wulfenite (PbMoO4) in I41/a
functional: r²SCAN
lattice constant a: 5.455 Å
lattice constant c: 12.07 Å
experiment: a = 5.42, c = 12.1 Å (wulfenite)

(110)-oriented BN surface in F-43m, 9.0 Å film
functional: GGA-PBE
surface energy: 2.78 J/m2

MgCdZn2O4 in P3m1
functional: GGA-PBEsol
formation energy: -1.63 eV/atom

PdAg3 in P-6m2
functional: EAM (force field)
volume: 16.5 Å³/atom

HfWN2 in P-6
functional: GGA-PBEsol
volume: 11.3 Å³/atom

ordered Hf0.5Zr0.25Ti0.25O2 in Pm
functional: GGA-PBE
computed widest gap near the Fermi level: 3.362 eV
computed gap between filled and empty levels: 3.362 eV

SnZnTe2 in R3m
functional: HSE06@PBE
computed widest gap near the Fermi level: 0.558 eV
computed gap between filled and empty levels: 0.558 eV

Ba2SO in P4/mmm
functional: GGA-PBEsol
mean electronic relative permittivity: 4.865
long-wavelength refractive index (mean over directions): 2.206

ordered In0.5Ga0.5S0.25Se0.75 in P3m1, Pb_In center (site 1 of 2), 25% Pb
functional: PBE+D3(BJ)
lattice constant a: 3.846 Å
lattice constant c: 16.21 Å
mean distance from the doped site to its 4 nearest neighbours: 2.944 Å
change in volume per atom: -0.613 %

(100)-oriented ordered Hf0.5Ti0.5Si surface in Pmn21, 7.4 Å film
functional: optB88-vdW
work function: 4.01 eV

S in P3221
functional: r²SCAN+D3(BJ)
hole mass (harmonic mean over directions): 0.884 m_e

TiSeTe in P3m1, 2D slab, 2 layers
functional: DFT-LDA
density of states within about 0.2 eV of the Fermi level: 0.439 states/eV per atom